r2SCAN run on Hf2Pd2Cu2InAl (space group P-4m2, No. 115) finished: L* (CIELAB colour) = 72, CIELAB a* (+ red, − green) = 7, color parameter b* = 11, CIELAB chroma C* = 13
r2SCAN+U run on Fr2PuI6 (space group Fm-3m) finished: electric field gradient Vzz at Fr = 1.21 ×10²¹ V/m², EFG asymmetry (Fr) = 0.00, electric field gradient Vzz at I = 16.2 ×10²¹ V/m², EFG asymmetry (I) = 0.11, size of the I NMR quadrupolar coupling CQ = 270 MHz, maximum iodine nuclear quadrupole resonance (NQR) frequency = 80.9 MHz
r2SCAN+U run on CoP4O12 (space group P-1, No. 2) finished: nearest-neighbour P–O distance = 1.48 Å, nearest-neighbour Co–O distance = 1.93 Å
HSE06 run on Cs3AcU2S9 (space group P-3m1) finished: calculated minimum direct energy gap = 1.48 eV, calculated band gap including spin-orbit coupling = 1.10 eV, calculated minimum direct band gap with spin-orbit coupling = 1.13 eV
r2SCAN run on La3IrIn3Si2 (space group P-62m) finished: calculated band-gap energy = 0.00 eV
r2SCAN run on Na3Yb2(BO3)3 (space group Amm2, No. 38) finished: effective hole mass parallel to a = 2.0 mₑ, hole effective mass along the c axis = 3.8 mₑ, m*h,b = 8.8 mₑ
r2SCAN run on NbFeCo (space group Imma) finished: formation enthalpy = -0.05 eV per atom
r2SCAN+rVV10 shifted to the HSE06 gap run on C14H15N3O (space group P21, No. 4) finished: index of refraction at 589 nm along a principal axis tilted 23° from a = 1.69, refractive index along the b axis at 589 nm = 1.75, n at 589 nm along the indicatrix axis 40° from the crystallographic c axis = 1.86
r2SCAN run on Sc6Rh5Ag (space group Immm, No. 71) finished: G = 40.7 GPa, modulus of elasticity = 111 GPa, Poisson's ratio = 0.36, calculated density = 7.24 g cm⁻³, modulus of hydrostatic compression = 137 GPa, universal elastic anisotropy index = 0.94
r2SCAN+rVV10 run on Ag3TcBr2Cl6 (space group C2/m, No. 12) finished: nearest-neighbour Tc–Cl distance = 2.35 Å, nearest-neighbour Ag–Br distance = 2.62 Å
r2SCAN run on Ba8RhPt2In (space group P2/m, No. 10) finished: reflectivity for light of wavelength 450 nm = 33 %, reflectivity for light of wavelength 550 nm = 51 %, reflectivity for light of wavelength 633 nm = 54 %, reflectivity for light of wavelength 650 nm = 54 %
r2SCAN run on KLiPbO2 (space group C2/m, No. 12) finished: band gap Eg neglecting spin-orbit coupling (r2SCAN) = 2.70 eV